First-principles data

With Boltzmann transport at a constant relaxation time (r²SCAN's bands fitted to HSE06's, with spin-orbit coupling), we obtain for monoclinic Te8S (C2) (temperature: 300, bands: hse06, doping: 19) a thermoelectric power from the band structure alone for 10¹⁹ holes/cm³ at 300 K of 274 uV/K, a transport effective mass at a hole density of 10¹⁹ cm⁻³ and 300 K of 0.28 mₑ, a hole Fermi-surface complexity factor (carrier density 10¹⁹ cm⁻³, T = 300 K) of 5.1, a power factor S²σ at optimal hole doping at 300 K for a relaxation time of 10 fs of 31.7 μW/(cm K²), a peak thermoelectric power factor (PF) for holes along the most favourable axis at 300 K with a constant relaxation time of 10 fs of 73.2 μW/(cm K²) and a p-type power factor anisotropy at 300 K (best-axis peak over worst-axis value at the same doping) of 8.1.